{"formula": "lanthanum niobium oxide (La6NbO12)", "sg": "R-3", "xc": "DFT (r2SCAN)", "plasma energy ħω_p [eV]": 0.68, "root-mean-square Fermi velocity [×10⁵ m/s]": 0.67, "λ × ρ_0 [×10⁻¹⁶ Ω m²]": 77.5, "ω_p,min [eV]": 0.40, "Drude plasma energy (maximum over directions) [eV]": 0.78, "electrical resistivity times electron mean free path (ρ·λ) for transport along the best axis [×10⁻¹⁶ Ω m²]": 60.0}